First-principles data

Formula	Case	Theory	Remark	Bader charge on the reacting W atom in the transition state [e]	Bader charge on the reacting C atom in the transition state [e]	Bader charge on the reacting H atom in the transition state [e]
bare W(110)	reaction Mo(NMe2)4 → C8H23MoN4* + H* (by C-H scission; Mo(NMe2)4 = tetrakis(dimethylamido)molybdenum), 1.13 nm² cell	r²SCAN+rVV10	other bonds change too	0.19	0.10	-0.10